Within r2SCAN+rVV10, a Ni(111)/HfO₂(100) (polar orthorhombic hafnia type) stack (remark: this method failed a lab check: a work of adhesion's change between two substrates) is found to have a W_sep of 1.42 J m-2, a work of adhesion (capped at twice the metal surface energy) of 1.42 J m-2 and an equilibrium wetting angle θeq of 115 °. a film of Ba₂ZnBi₂(010) [Ibam] on Cs₂ZrCl₆(100) [Fm3̄m] was studied in r2SCAN+rVV10 with HSE06 band edges, where its ΔEv (Ba₂ZnBi₂ relative to Cs₂ZrCl₆) equals 4.78 eV and its ΔEc (Ba₂ZnBi₂ relative to Cs₂ZrCl₆) equals -0.110 eV.